DFT results

| crystal | space group | case | theory | E_surf [J m-2] |
|---|---|---|---|---|
| CaNi4B | P6/mmm | (20-21) surface, no spin | PBEsol | 2.02 |
| HfMo7 | Im-3m | (310) surface | r2SCAN | 3.14 |